With r²SCAN molecular dynamics, we obtain for the recoil ejection of H from the surface of clean Si(100)-p(2×2) buckled-dimer surface after addition of 5.1 HBr per nm² (outward normal impulse on the hydrogen atom, bound to 1 surface silicon atom and recessed 1.07 Å from the highest atom, recoil energy 3.932 eV, one trajectory in a 1.18 nm² cell at 0 K) a net potential-energy increase ΔEp after 2.04 fs of 0.86 eV, a net potential-energy increase ΔEp after 4.53 fs of 2.19 eV, a net potential-energy increase ΔEp after 8.01 fs of 3.00 eV, a net potential-energy increase ΔEp after 14.46 fs of 3.38 eV, a net potential-energy increase ΔEp after 54.9 fs of 3.66 eV and a net potential-energy increase ΔEp after 72.96 fs of 3.67 eV.

With r²SCAN molecular dynamics, we obtain for one impact of a neutral 25 eV Ar atom on hydroxylated monoclinic HfO2(-111), with 2.3 terminal OH and 2.3 bridging OH per nm², after 4.6 exchanges per nm² of OH for F (incident along the normal, aimed at a point 0.1 Å from the highest Hf atom, on a line that passes 1.88 Å from F 0.6 Å above the top and 0.10 Å from Hf 0.4 Å below the top, slab at 0 K, depths below the host's highest atom, negative above it) (remark: the total energy wasn't well conserved; one trajectory, not a mean) a net potential-energy increase ΔEp after 39.4 fs of 2.90 eV, a net potential-energy increase ΔEp after 48.5 fs of 3.18 eV, a net potential-energy increase ΔEp after 57.4 fs of 4.16 eV, a net potential-energy increase ΔEp after 66.3 fs of 5.01 eV, a net potential-energy increase ΔEp after 108.6 fs of 9.66 eV and a net potential-energy increase ΔEp after 360.6 fs of 6.17 eV.